compound	space group	functional	remark	magnetic moment [μB per atom]
rhombohedral Sr$_4$TaO$_6$	R-3c	r2SCAN	-	0.00
LiTi$_2$O$_4$ spinel	-	r2SCAN	the magnetic order is undecided	0.08
monoclinic Sc$_7$C$_5$	C2/m	r2SCAN+rVV10	the magnetic order is undecided	0.03
Fe2In2O7	Fd-3m	r2SCAN	-	0.00
cubic NaSr$_3$Ge$_2$Ta$_2$O$_{12}$	Pn-3m	r2SCAN	the magnetic order is undecided	0.05
orthorhombic Mg(OH)F	Pnma	r2SCAN	-	0.00
triclinic Pt$_{15}$RuAsS$_{15}$	P1	r2SCAN	the magnetic order is undecided	0.03
triclinic ReC$_{12}$As$_3$N$_{12}$F$_{32}$	P1	r2SCAN	the magnetic order is undecided	0.03
YZr2Mo4Ge2Si2	Immm	r2SCAN	-	0.00
tetragonal Ir$_4$B$_3$H	I4/mcm	PBEsol	-	0.00
hexagonal Nb₂MoCN₂	P6̄m2, no. 187	r2SCAN	-	0.00
tetragonal TaIr	P4/mmm	r2SCAN	-	0.00
monoclinic BaSrTaWO$_3$N$_3$	Cc	r2SCAN+rVV10	-	0.00
triclinic Ba$_{16}$CuAl$_6$NbSb$_8$S$_{40}$	P1	HSEsol	-	0.00
monoclinic Bi$_2$Mg$_8$O$_{11}$	C2	r2SCAN+U	-	0.00
KCuHfSe3	Cmcm	HSE06	-	0.00